Calculated properties

[r2SCAN meta-GGA] InO6OsSr2 [P2_1/c], at T = 300 K: frequency below which heat is carried in 100 nm grains (50%) = 75 cm-1, frequency below which heat is carried in 100 nm grains (90%) = 345 cm-1
[r2SCAN + spin-orbit coupling] AlCa2O6Sb [P2_1/c], holes: Seebeck coefficient at 600 K (doping 1e+18 per cm³) = 790 μV/K, Seebeck coefficient at 600 K (doping 1e+19 per cm³) = 592 μV/K, Seebeck coefficient at 600 K (doping 1e+20 per cm³) = 394 μV/K, Seebeck coefficient at 600 K (doping 1e+21 per cm³) = 207 μV/K
[r2SCAN meta-GGA] Al2Co3Ga [P4/mmm]: mean on site force constant (Co) = 183 N/m, mean on site force constant (Ga) = 175 N/m, mean on site force constant (Al) = 178 N/m
[r2SCAN+U and HSE06] Mn3B7O13F [R3c] (remark: signs depend on the cell's orientation): piezoelectric strain coefficient (d15) = -1.8 pC/N, piezoelectric strain coefficient (d22) = 1.2 pC/N, piezoelectric strain coefficient (d31) = -0.4 pC/N, piezoelectric strain coefficient (d33) = 2.8 pC/N